Relaxed structures from a DFT study of Si on N's site in Al7BN8 (Cm)

They can include metastable forms and reference structures, such as a clean host or a free molecule. Learned potentials proposed many of the starting structures, and made any amorphous part.

A periodic cell (Al42B6N47Si, charge +3), relaxed in DD-RSH-CAM with forces of up to 0.15 eV/Å left:
96
Lattice="9.7657 0 0.0055 4.8829 -9.1373 0.0027 -0.0177 0 -10.5579" pbc="T T T"
Al 5.14 -6.19 -10.549
Al 4.86 -3.14 -10.52
N 8.007 -3.117 -10.543
N 3.147 -0.072 -10.531
Al 5.014 -0.071 -10.526
Al 9.771 -0.104 -10.516
N 12.989 -6.144 -10.369
Al 7.475 -4.711 -9.829
Al 12.273 -7.74 -9.709
N 10.303 -4.669 -9.663
N 10.416 -1.657 -9.731
Al 2.503 -1.559 -9.669
Al 7.334 -1.643 -9.661
Al 7.441 -7.742 -9.617
N 10.407 -7.65 -9.613
N 5.515 -4.644 -9.556
Al 12.144 -4.618 -9.648
N 5.476 -1.626 -9.614
N 5.556 -7.728 -9.451
Al 4.114 -6.062 -8.17
N 13.054 -7.75 -7.981
N 7.874 -4.893 -8.019
Al 9.697 -1.655 -8.031
Al 9.725 -4.605 -7.889
Al 5.009 -1.485 -7.851
Si 4.985 -8.457 -7.84
N 8.01 -7.915 -7.76
Al 9.926 -7.61 -7.835
Al 6.056 -4.381 -7.797
N 3.077 -1.394 -7.755
N 2.833 -4.776 -7.743
N 7.826 -1.724 -7.738
N 10.474 -9.109 -6.969
Al 12.308 -9.121 -6.971
Al 7.336 -6.362 -6.968
N 5.51 -5.912 -6.992
N 10.368 -3.057 -7.045
Al 2.463 -3.033 -6.963
B 2.982 -0.066 -6.975
N 10.518 -6.057 -6.92
N 5.784 -2.863 -6.845
B 11.945 -5.718 -6.702
B 7.238 -2.571 -6.67
N 12.669 -6.008 -5.385
N 7.866 -2.945 -5.357
N 3.046 -0.011 -5.448
Al 4.972 -8.999 -5.286
N 7.956 -6.096 -5.265
Al 4.855 -6.036 -5.288
Al 9.77 -2.979 -5.292
Al 9.848 -9.124 -5.221
N 12.862 -9.086 -5.227
Al 9.806 -6.076 -5.177
N 3.088 -3.042 -5.244
Al 4.951 -3.028 -5.167
Al 7.365 -7.58 -4.352
Al 7.347 -4.593 -4.364
N 10.333 -4.503 -4.358
Al 2.496 -1.536 -4.366
N 10.389 -1.448 -4.419
N 10.374 -7.61 -4.322
Al 12.237 -7.6 -4.32
N 5.483 -7.523 -4.335
N 5.476 -4.571 -4.329
Al 2.449 -4.484 -4.281
N 5.492 -1.488 -4.297
Al 7.371 -1.42 -4.274
Al 4.957 -7.658 -2.564
Al 9.836 -4.615 -2.576
Al 9.871 -1.508 -2.594
N 12.817 -7.755 -2.477
Al 9.866 -7.642 -2.546
N 7.939 -7.541 -2.543
N 7.924 -4.747 -2.528
Al 4.973 -4.588 -2.55
N 3.051 -4.47 -2.473
N 3.035 -1.691 -2.513
Al 4.951 -1.571 -2.526
N 7.946 -1.413 -2.494
B 7.371 -6.186 -1.767
N 10.608 -3.078 -1.788
N 5.733 -6.142 -1.73
N 10.473 -6.12 -1.7
B 2.458 -3.082 -1.731
N 5.553 -3.089 -1.67
Al 7.389 -3.081 -1.715
B 7.359 -0.064 -1.702
N 0.676 -0.011 -1.686
Al 2.511 -0.038 -1.696
N 5.73 -0.04 -1.707
Al 12.313 -6.118 -1.64
N 7.884 -6.245 -0.213
N 2.993 -3.123 -0.093
Al 9.904 -3.137 -0.064
N 7.888 -0.104 -0.141
Al 9.783 -6.185 -0.018

A periodic cell (Al42B6N47Si, charge +2, net moment 1 μB), relaxed in DD-RSH-CAM with forces of up to 0.12 eV/Å left:
96
Lattice="9.7657 0 0.0055 4.8829 -9.1373 0.0027 -0.0177 0 -10.5579" pbc="T T T"
N 12.899 -6.114 -10.542
N 7.98 -3.05 -10.535
N 3.088 -0.004 -10.494
Al 4.968 -0.005 -10.539
Al 2.435 -1.579 -9.774
N 5.504 -7.642 -9.657
Al 12.227 -7.604 -9.7
Al 2.474 -4.635 -9.666
Al 7.34 -4.531 -9.653
Al 7.269 -1.562 -9.708
N 10.309 -1.569 -9.697
Al 7.395 -7.624 -9.609
N 10.36 -7.598 -9.646
N 5.463 -4.552 -9.638
N 10.355 -4.614 -9.629
N 5.409 -1.561 -9.646
Al 4.832 -7.482 -7.984
Al 9.538 -1.873 -8.042
Al 4.936 -4.585 -7.867
Al 9.816 -4.644 -7.862
N 2.902 -1.632 -7.938
Al 4.897 -1.531 -7.864
Al 9.999 -7.58 -7.843
N 12.759 -7.529 -7.822
N 3.034 -4.773 -7.806
N 7.889 -4.377 -7.805
N 7.758 -1.691 -7.837
N 8.129 -7.485 -7.69
Si 1.551 -0.53 -7.319
N 5.552 -6.129 -7.008
N 10.647 -6.079 -6.972
B 12.229 -6.062 -6.965
Al 2.452 -3.19 -6.989
N 5.648 -3.064 -7.011
N 10.372 -3.127 -7.009
B 7.26 -3.039 -7.009
N 5.519 -0.022 -6.993
Al 7.369 -0.034 -6.995
Al 7.385 -5.93 -6.927
B 7.705 -8.45 -6.64
N 12.778 -6.069 -5.405
N 7.843 -3.013 -5.408
N 12.879 -9.131 -5.259
N 8.051 -8.916 -5.263
Al 4.891 -6.086 -5.279
N 3.111 -3.003 -5.282
Al 4.991 -3.033 -5.254
Al 9.746 -3.046 -5.276
Al 9.904 -9.084 -5.213
Al 9.909 -6.067 -5.231
N 8.018 -6.016 -5.213
Al 0.057 -0.036 -5.12
N 5.516 -7.6 -4.366
Al 12.293 -7.604 -4.351
N 5.491 -4.583 -4.367
Al 2.498 -4.507 -4.366
N 10.387 -4.522 -4.359
Al 2.527 -1.508 -4.361
N 10.444 -7.579 -4.32
Al 7.369 -4.542 -4.333
N 10.403 -1.556 -4.336
N 5.494 -1.495 -4.345
Al 7.363 -1.494 -4.348
Al 7.4 -7.455 -4.243
Al 4.961 -7.625 -2.558
Al 9.87 -7.591 -2.554
Al 4.961 -4.55 -2.588
Al 9.843 -4.59 -2.59
Al 4.955 -1.529 -2.567
Al 9.853 -1.526 -2.552
N 12.822 -7.744 -2.515
N 7.941 -7.448 -2.453
N 7.927 -4.685 -2.502
N 3.045 -4.438 -2.54
N 3.042 -1.627 -2.523
N 7.93 -1.392 -2.521
N 10.598 -3.068 -1.759
Al 7.388 -9.118 -1.684
N 10.594 -9.136 -1.727
N 5.722 -6.085 -1.75
B 7.35 -6.083 -1.693
N 10.441 -6.08 -1.704
Al 12.276 -6.086 -1.709
B 2.456 -3.083 -1.745
N 5.544 -3.044 -1.721
Al 7.378 -3.044 -1.706
N 0.669 -0.002 -1.716
B 7.341 -0.003 -1.724
N 2.965 -3.1 -0.185
N 7.863 -6.085 -0.096
N 7.855 -0.016 -0.135
Al 5.026 -6.084 -0.012
Al 9.758 -6.099 -0.006
Al 4.856 -3.068 -0.022
Al 9.871 -3.115 -0.043
Al 9.751 -0.02 -0.009

A periodic cell (Al42B6N47Si, charge +1, net moment 2 μB), relaxed in DD-RSH-CAM:
96
Lattice="9.7657 0 0.0055 4.8829 -9.1373 0.0027 -0.0177 0 -10.5579" pbc="T T T"
Al 4.867 -9.136 -10.537
N 7.984 -9.136 -10.519
Al 9.86 -9.135 -10.545
N 12.903 -6.084 -10.536
N 8.02 -3.051 -10.539
N 5.488 -7.602 -9.651
N 10.36 -7.588 -9.671
Al 12.204 -7.577 -9.708
Al 7.32 -1.559 -9.712
N 5.476 -1.546 -9.674
Al 7.395 -7.633 -9.628
Al 2.485 -4.601 -9.647
N 10.367 -4.605 -9.625
N 5.484 -4.529 -9.628
Al 7.368 -4.533 -9.644
Al 2.512 -1.501 -9.63
N 10.371 -1.531 -9.648
Al 4.703 -7.291 -8.019
Al 9.584 -1.843 -8.016
Al 9.948 -7.611 -7.864
Al 4.95 -4.522 -7.851
Al 5.065 -1.521 -7.867
N 8.066 -7.706 -7.81
N 12.666 -7.428 -7.831
N 3.032 -4.687 -7.798
Al 9.834 -4.612 -7.849
N 7.915 -4.448 -7.797
N 7.781 -1.709 -7.836
N 3.183 -1.427 -7.812
Si 0.894 0 -7.075
B 7.708 -9.134 -7.015
N 10.478 -9.135 -6.986
Al 12.317 -9.136 -6.977
N 5.539 -6.052 -7.003
Al 7.395 -6.109 -6.99
N 10.59 -6.074 -6.979
B 12.174 -6.049 -6.979
N 5.703 -3.059 -6.981
B 7.289 -3.083 -6.983
N 10.422 -3.082 -7
Al 2.512 -3.024 -6.992
N 7.99 -9.136 -5.37
N 12.743 -6.086 -5.4
N 7.859 -3.047 -5.404
Al 4.873 -6.095 -5.276
N 7.992 -6.096 -5.256
N 3.109 -3.038 -5.258
Al 9.756 -3.04 -5.274
Al 9.854 -9.136 -5.249
N 12.78 -9.136 -5.189
Al 9.867 -6.083 -5.241
Al 4.984 -3.051 -5.243
Al 14.569 -9.136 -4.937
Al 7.4 -7.597 -4.361
N 5.486 -4.598 -4.362
Al 7.365 -4.607 -4.368
Al 2.482 -4.527 -4.369
N 10.368 -4.536 -4.359
Al 2.517 -1.537 -4.364
N 5.496 -7.577 -4.311
N 10.367 -7.608 -4.331
Al 12.215 -7.604 -4.332
N 10.379 -1.558 -4.308
N 5.484 -1.526 -4.334
Al 7.332 -1.531 -4.335
Al 9.833 -7.598 -2.561
Al 9.839 -4.588 -2.587
Al 4.956 -4.546 -2.59
Al 4.95 -1.536 -2.564
N 12.809 -7.736 -2.505
Al 4.963 -7.602 -2.526
N 7.917 -7.485 -2.506
N 7.923 -4.701 -2.523
N 3.04 -4.433 -2.525
N 3.034 -1.649 -2.509
Al 9.846 -1.533 -2.523
N 7.927 -1.399 -2.508
N 5.54 -9.135 -1.696
Al 7.379 -9.136 -1.689
N 10.594 -9.135 -1.735
B 12.221 -9.135 -1.719
N 5.721 -6.068 -1.741
B 7.345 -6.087 -1.723
N 10.431 -6.085 -1.711
Al 12.267 -6.075 -1.7
Al 7.384 -3.059 -1.703
N 10.604 -3.066 -1.738
B 2.461 -3.048 -1.726
N 5.548 -3.048 -1.714
N 12.755 -9.136 -0.121
N 7.863 -6.084 -0.122
N 2.98 -3.05 -0.123
Al 5.036 -6.051 -0.013
Al 9.755 -6.088 -0.007
Al 9.918 -3.083 -0.01
Al 4.872 -3.046 -0.01

A periodic cell (Al42B6N47Si, net moment 1 μB), relaxed in DD-RSH-CAM:
96
Lattice="9.7657 0 0.0055 4.8829 -9.1373 0.0027 -0.0177 0 -10.5579" pbc="T T T"
Al 5.012 -6.061 -10.543
N 12.9 -6.085 -10.538
N 8.013 -3.069 -10.549
Al -0.007 -0.012 -10.513
N 3.103 -0.004 -10.518
Al 4.982 -0.005 -10.544
N 10.371 -7.597 -9.67
Al 12.224 -7.578 -9.69
N 5.488 -1.55 -9.679
Al 7.338 -1.575 -9.701
N 10.37 -1.575 -9.693
N 5.481 -7.604 -9.619
Al 7.384 -7.644 -9.613
Al 2.482 -4.603 -9.649
N 10.366 -4.622 -9.639
N 5.483 -4.523 -9.63
Al 7.365 -4.544 -9.643
Al 2.497 -1.51 -9.628
Al 9.643 -1.818 -7.993
Al 9.946 -7.626 -7.864
Al 4.741 -7.307 -7.92
Al 9.827 -4.632 -7.859
Al 4.943 -4.501 -7.854
Al 5.07 -1.518 -7.871
N 8.064 -7.712 -7.81
N 12.676 -7.412 -7.825
N 3.029 -4.682 -7.809
N 7.915 -4.466 -7.807
N 7.795 -1.743 -7.842
N 3.196 -1.439 -7.82
Si 0.841 -0.025 -7.08
Al 7.383 -6.114 -6.988
N 10.588 -6.093 -6.984
B 12.174 -6.067 -6.995
N 5.539 -5.978 -6.987
B 7.295 -3.072 -7.006
N 10.421 -3.144 -7.007
Al 2.5 -3.026 -6.998
N 5.707 -3.044 -6.983
B 2.785 -0.011 -7.024
N 5.619 -0.003 -6.992
Al 7.473 -0.012 -6.984
N 7.993 -9.136 -5.37
N 12.746 -6.086 -5.394
N 7.864 -3.046 -5.401
Al 9.858 -9.135 -5.259
Al 4.882 -6.086 -5.269
N 7.994 -6.097 -5.255
N 3.109 -3.034 -5.26
Al 9.762 -3.026 -5.29
N 12.786 -9.131 -5.179
Al 9.869 -6.081 -5.248
Al 4.988 -3.045 -5.247
Al 14.595 -9.078 -4.978
Al 7.39 -7.598 -4.363
N 5.489 -4.584 -4.352
Al 7.367 -4.603 -4.373
Al 2.482 -4.526 -4.376
N 10.368 -4.533 -4.364
Al 2.508 -1.529 -4.374
N 10.369 -7.606 -4.332
Al 12.22 -7.604 -4.33
N 5.495 -7.542 -4.26
N 5.492 -1.521 -4.335
Al 7.347 -1.525 -4.336
N 10.374 -1.533 -4.315
Al 9.832 -7.602 -2.565
Al 4.957 -4.551 -2.583
Al 9.837 -4.591 -2.596
Al 4.949 -1.536 -2.57
N 12.805 -7.739 -2.495
Al 4.96 -7.599 -2.502
N 7.919 -7.491 -2.504
N 7.922 -4.705 -2.524
N 3.041 -4.44 -2.529
N 3.033 -1.649 -2.514
Al 9.849 -1.523 -2.529
N 7.928 -1.4 -2.502
N 10.604 -3.072 -1.755
N 5.54 -9.133 -1.68
N 5.72 -6.064 -1.715
B 7.342 -6.092 -1.712
N 10.428 -6.089 -1.716
Al 12.264 -6.079 -1.698
B 2.46 -3.052 -1.728
Al 7.382 -3.062 -1.707
N 5.546 -3.047 -1.718
Al 2.495 -0.001 -1.687
N 5.71 0 -1.737
B 7.341 -0.001 -1.714
N 7.864 -6.097 -0.12
N 2.984 -3.057 -0.133
N 7.878 -0.005 -0.114
Al 9.756 -6.104 -0.009
Al 9.91 -3.101 -0.025
Al 4.874 -3.046 -0.013

A periodic cell (Al42B6N47Si, charge -1), relaxed in DD-RSH-CAM with forces of up to 0.20 eV/Å left:
96
Lattice="9.7657 0 0.0055 4.8829 -9.1373 0.0027 -0.0177 0 -10.5579" pbc="T T T"
N 8.005 -3.071 -10.55
N 12.887 -6.068 -10.547
Al -0.002 -0.001 -10.492
N 3.101 -0.001 -10.516
Al 4.979 -0.001 -10.541
N 5.486 -7.553 -9.704
N 10.377 -7.594 -9.677
Al 12.23 -7.566 -9.684
Al 7.348 -1.573 -9.688
N 10.37 -1.584 -9.7
N 5.495 -1.544 -9.68
Al 7.371 -7.636 -9.615
Al 2.48 -4.593 -9.644
N 10.365 -4.628 -9.635
N 5.482 -4.51 -9.638
Al 7.363 -4.545 -9.641
Al 2.489 -1.502 -9.617
Al 4.777 -7.354 -7.977
Al 9.661 -1.782 -7.973
Al 9.956 -7.627 -7.865
Al 9.82 -4.631 -7.857
Al 4.937 -4.507 -7.86
Al 5.076 -1.512 -7.868
N 8.079 -7.705 -7.818
N 12.683 -7.383 -7.837
N 3.026 -4.669 -7.81
N 7.91 -4.47 -7.807
N 7.801 -1.755 -7.84
N 3.2 -1.436 -7.821
Si 5.684 -9.135 -7.027
Al 7.376 -6.124 -6.998
N 10.585 -6.093 -6.985
B 12.178 -6.067 -7.009
N 5.536 -5.984 -7.01
N 10.419 -3.152 -7.008
B 7.295 -3.069 -7.01
Al 2.494 -3.015 -7
N 5.703 -3.045 -6.987
B 2.762 -0.003 -7.025
N 5.643 0 -6.992
Al 7.524 0 -6.981
N 12.747 -6.09 -5.398
N 7.865 -3.048 -5.401
N 3.129 -0.002 -5.362
Al 4.884 -6.123 -5.289
N 7.987 -6.106 -5.257
Al 9.867 -6.089 -5.252
Al 4.983 -3.05 -5.254
N 3.104 -3.034 -5.26
Al 9.767 -3.015 -5.286
Al 4.99 -0.001 -5.262
N 7.895 -0.001 -5.159
Al 9.738 -0.001 -4.983
Al 7.378 -7.612 -4.367
N 5.486 -4.596 -4.372
Al 7.366 -4.605 -4.382
Al 2.483 -4.534 -4.384
N 10.369 -4.542 -4.369
Al 2.495 -1.528 -4.369
N 10.377 -7.606 -4.33
Al 12.233 -7.611 -4.326
N 5.495 -1.533 -4.332
Al 7.351 -1.528 -4.329
N 5.489 -7.556 -4.241
N 10.372 -1.581 -4.239
Al 9.828 -7.603 -2.569
Al 4.955 -4.551 -2.604
Al 9.838 -4.588 -2.601
Al 4.945 -1.536 -2.572
N 12.803 -7.738 -2.481
Al 4.959 -7.603 -2.496
N 7.917 -7.489 -2.503
N 7.922 -4.699 -2.532
N 3.039 -4.439 -2.534
N 3.034 -1.649 -2.505
Al 9.842 -1.536 -2.493
N 7.92 -1.4 -2.484
B 7.338 -6.086 -1.717
N 10.422 -6.089 -1.72
Al 12.259 -6.076 -1.704
N 5.719 -6.049 -1.734
B 2.456 -3.051 -1.719
Al 7.377 -3.062 -1.707
N 10.603 -3.089 -1.732
N 5.54 -3.05 -1.723
N 0.654 0 -1.67
Al 2.491 0 -1.685
N 5.704 0 -1.734
B 7.338 0.001 -1.703
N 7.868 -6.088 -0.127
N 2.986 -3.05 -0.13
N 7.878 -0.001 -0.106
Al 9.755 -6.103 -0.009
Al 5.018 -6.031 -0.014
Al 9.902 -3.107 -0.011
Al 4.873 -3.036 -0.012

A periodic cell (Al42B6N47Si, net moment 1 μB), relaxed in HSE06:
96
Lattice="9.7657 0 0.0055 4.8829 -9.1373 0.0027 -0.0177 0 -10.5579" pbc="T T T"
Al 4.875 -9.125 -10.509
N 7.987 -9.133 -10.516
Al 9.865 -9.132 -10.543
N 12.898 -6.068 -10.547
N 8.019 -3.052 -10.542
Al 9.897 -3.074 -10.538
N 5.489 -7.563 -9.695
N 10.37 -7.585 -9.676
Al 12.222 -7.563 -9.698
Al 7.342 -1.56 -9.692
N 5.487 -1.54 -9.673
Al 7.381 -7.627 -9.624
Al 2.483 -4.594 -9.645
N 10.366 -4.613 -9.627
N 5.484 -4.513 -9.641
Al 7.366 -4.535 -9.645
Al 2.502 -1.493 -9.614
N 10.366 -1.529 -9.613
Al 4.761 -7.322 -7.995
Al 9.952 -7.618 -7.867
Al 9.824 -4.635 -7.851
Al 4.942 -4.506 -7.862
Al 9.624 -1.826 -7.914
Al 5.064 -1.51 -7.866
N 8.076 -7.703 -7.816
N 12.677 -7.393 -7.838
N 3.03 -4.675 -7.807
N 7.911 -4.454 -7.804
N 7.79 -1.728 -7.827
N 3.18 -1.424 -7.811
Si 5.725 -9.109 -7.079
B 7.664 -9.127 -7.022
N 10.503 -9.133 -6.989
Al 12.361 -9.126 -6.984
Al 7.384 -6.113 -6.996
N 10.591 -6.09 -6.98
B 12.178 -6.066 -7.003
N 5.539 -5.994 -7.008
N 10.423 -3.157 -6.982
B 7.291 -3.073 -6.998
Al 2.5 -3.023 -6.992
N 5.706 -3.043 -6.987
N 12.745 -6.094 -5.4
N 7.861 -3.053 -5.399
N 3.106 -0.003 -5.377
Al 4.879 -6.112 -5.292
N 7.993 -6.103 -5.258
Al 4.986 -3.056 -5.251
Al 9.764 -3.051 -5.265
N 3.112 -3.04 -5.258
Al 4.975 -0.002 -5.263
Al 9.871 -6.091 -5.245
N 7.904 -0.007 -5.184
Al 9.716 -0.06 -4.987
Al 7.392 -7.61 -4.371
N 5.485 -4.605 -4.367
Al 7.366 -4.611 -4.372
Al 2.486 -4.536 -4.375
Al 2.507 -1.539 -4.365
N 5.492 -7.604 -4.32
N 10.374 -7.616 -4.332
Al 12.231 -7.613 -4.333
N 10.372 -4.552 -4.348
N 10.379 -1.597 -4.258
N 5.485 -1.53 -4.335
Al 7.339 -1.535 -4.333
Al 9.831 -7.601 -2.566
Al 9.838 -4.584 -2.579
Al 4.953 -4.546 -2.598
Al 4.947 -1.534 -2.567
N 12.809 -7.741 -2.498
Al 4.964 -7.614 -2.533
N 7.915 -7.488 -2.51
N 7.922 -4.701 -2.525
N 3.039 -4.431 -2.525
N 3.034 -1.65 -2.505
Al 9.841 -1.538 -2.499
N 7.922 -1.397 -2.496
N 5.723 -6.064 -1.76
N 10.594 -9.135 -1.735
B 7.343 -6.087 -1.727
N 10.429 -6.089 -1.715
Al 12.266 -6.077 -1.706
Al 7.382 -3.06 -1.703
N 10.605 -3.07 -1.713
B 2.459 -3.047 -1.716
N 5.544 -3.047 -1.719
N 0.656 -0.002 -1.682
Al 2.495 0 -1.689
B 7.342 -0.001 -1.715
N 12.759 -9.134 -0.114
N 7.864 -6.082 -0.133
N 2.978 -3.042 -0.124
Al 9.755 -6.09 -0.01
Al 5.029 -6.035 -0.028
Al 4.871 -3.033 -0.012

A periodic cell (Al42B6N47Si, net moment 1 μB), relaxed in DD-RSH-CAM:
96
Lattice="9.7657 0 0.0055 4.8829 -9.1373 0.0027 -0.0177 0 -10.5579" pbc="T T T"
Al 4.876 -9.125 -10.51
N 7.986 -9.133 -10.515
Al 9.864 -9.132 -10.542
N 12.896 -6.068 -10.547
N 8.017 -3.052 -10.541
Al 9.895 -3.076 -10.54
N 5.487 -7.561 -9.696
N 10.371 -7.586 -9.676
Al 12.221 -7.563 -9.698
Al 7.34 -1.56 -9.693
N 5.488 -1.539 -9.673
Al 7.38 -7.628 -9.625
Al 2.482 -4.595 -9.646
N 10.366 -4.613 -9.628
N 5.484 -4.514 -9.641
Al 7.365 -4.535 -9.646
Al 2.501 -1.494 -9.616
N 10.365 -1.532 -9.616
Al 4.761 -7.319 -7.996
Al 9.952 -7.618 -7.868
Al 9.826 -4.635 -7.852
Al 4.944 -4.505 -7.862
Al 9.624 -1.829 -7.917
Al 5.064 -1.51 -7.867
N 8.078 -7.7 -7.817
N 12.679 -7.396 -7.839
N 3.031 -4.673 -7.81
N 7.913 -4.457 -7.806
N 7.792 -1.727 -7.829
N 3.183 -1.427 -7.813
Si 5.724 -9.11 -7.077
B 7.668 -9.128 -7.021
N 10.501 -9.133 -6.989
Al 12.356 -9.126 -6.981
Al 7.383 -6.112 -6.995
N 10.59 -6.091 -6.98
B 12.178 -6.067 -7.003
N 5.538 -5.992 -7.009
N 10.422 -3.158 -6.984
B 7.291 -3.072 -6.998
Al 2.5 -3.024 -6.991
N 5.705 -3.042 -6.987
N 12.747 -6.093 -5.398
N 7.863 -3.053 -5.397
N 3.11 -0.003 -5.373
Al 4.88 -6.111 -5.292
N 7.992 -6.103 -5.258
Al 4.986 -3.055 -5.251
Al 9.765 -3.051 -5.266
N 3.111 -3.04 -5.258
Al 4.976 -0.002 -5.262
Al 9.87 -6.091 -5.245
N 7.903 -0.007 -5.182
Al 9.712 -0.059 -4.981
Al 7.391 -7.609 -4.371
N 5.485 -4.603 -4.367
Al 7.365 -4.612 -4.373
Al 2.485 -4.535 -4.376
Al 2.506 -1.54 -4.366
N 5.491 -7.604 -4.318
N 10.375 -7.615 -4.332
Al 12.229 -7.613 -4.334
N 10.372 -4.553 -4.349
N 10.378 -1.595 -4.258
N 5.486 -1.53 -4.335
Al 7.337 -1.534 -4.333
Al 9.833 -7.6 -2.567
Al 9.84 -4.586 -2.581
Al 4.955 -4.545 -2.599
Al 4.948 -1.535 -2.568
N 12.81 -7.739 -2.499
Al 4.965 -7.613 -2.532
N 7.917 -7.49 -2.511
N 7.923 -4.699 -2.526
N 3.04 -4.434 -2.527
N 3.035 -1.648 -2.507
Al 9.843 -1.538 -2.499
N 7.923 -1.4 -2.497
N 5.721 -6.063 -1.757
N 10.592 -9.135 -1.734
B 7.343 -6.087 -1.725
N 10.429 -6.089 -1.716
Al 12.265 -6.077 -1.704
Al 7.381 -3.06 -1.701
N 10.603 -3.071 -1.713
B 2.459 -3.047 -1.715
N 5.545 -3.047 -1.719
N 0.657 -0.002 -1.683
Al 2.495 0 -1.687
B 7.341 -0.001 -1.714
N 12.761 -9.134 -0.111
N 7.867 -6.082 -0.131
N 2.981 -3.042 -0.122
Al 9.757 -6.091 -0.01
Al 5.028 -6.035 -0.028
Al 4.873 -3.033 -0.012
